Computed values

Ba2CrOsO6 (Fm-3m); r²SCAN+U; crystal density: 8.00 g cm⁻³
PbPd₂Er Heusler compound; DFT (r2SCAN); crystal density: 12.42 g cm⁻³; ΔE vs. competing phases: 18 meV per atom; total DOS at the Fermi energy: 0.44 per eV per atom
K2Pt (P63/mmc); DFT (r2SCAN); crystal density: 5.09 g cm⁻³; cohesion energy: 2.48 eV/atom
otavite (CdCO3) (R-3c); DFT-PBE; crystal density: 4.77 g cm⁻³; ΔE vs. competing phases: -137 meV per atom; cohesion energy: 4.95 eV/atom [observed: density 5.0265 g/cm³ (calcite type (otavite), 299 K, X-ray diffraction)]
AgCsCl₂ (P4/mbm, no. 127); r²SCAN+rVV10; crystal density: 4.03 g cm⁻³; ΔE vs. competing phases: 44 meV per atom; cohesion energy: 3.12 eV/atom
inverse trirutile Cr₂TeO₆; DFT (r2SCAN); crystal density: 5.81 g cm⁻³; ΔE vs. competing phases: -77 meV per atom; cohesion energy: 4.81 eV/atom
BiSrNa₃O₅ (P1̄, no. 2); DFT (r2SCAN); crystal density: 5.21 g cm⁻³; ΔE vs. competing phases: 4 meV per atom; cohesion energy: 3.96 eV/atom
Ni₄MgNd (F4̄3m, no. 216); DFT-PBE; crystal density: 7.49 g cm⁻³; ΔE vs. competing phases: -44 meV per atom; total DOS at the Fermi energy: 0.89 per eV per atom
Fe₂LaAsF₄ (C2/m, no. 12); r²SCAN+U; crystal density: 4.33 g cm⁻³
ScMn4Zn4Ga4 (I4/mmm); DFT (r2SCAN); crystal density: 6.69 g cm⁻³; cohesion energy: 2.83 eV/atom; total DOS at the Fermi energy: 0.434 per eV per atom
Na₂Mn₂As₃O₁₁ (C2, no. 5); PBE+U; crystal density: 3.52 g cm⁻³; total DOS at the Fermi energy: 0.13 per eV per atom
Na₃SbS₄ (sodium thioantimonate) (I4̄3m, no. 217); DFT (r2SCAN); crystal density: 2.87 g cm⁻³; ΔE vs. competing phases: 5 meV per atom; cohesion energy: 3.13 eV/atom
A15 trichromium silicide, no spin; DFT (r2SCAN); crystal density: 6.80 g cm⁻³; cohesion energy: 3.94 eV/atom; total DOS at the Fermi energy: 0.64 per eV per atom [observed: Cr3Si (cubic, Pm-3n): density 6.4 g/cm³ (298 K)]
KRa2CuO4 (I4/mmm); DFT (r2SCAN); crystal density: 7.13 g cm⁻³; cohesion energy: 4.27 eV/atom
AlCsAs₂S₅ (C222₁, no. 20); r²SCAN+rVV10; crystal density: 2.87 g cm⁻³; ΔE vs. competing phases: 29 meV per atom; cohesion energy: 3.65 eV/atom
Sn₂Cs₂O₃ (I2₁3, no. 199); DFT-PBE; crystal density: 4.76 g cm⁻³; ΔE vs. competing phases: 14 meV per atom; cohesion energy: 3.86 eV/atom [observed: Sn2Cs2O3 (orthorhombic, Pnma): density 4.84 g/cm³]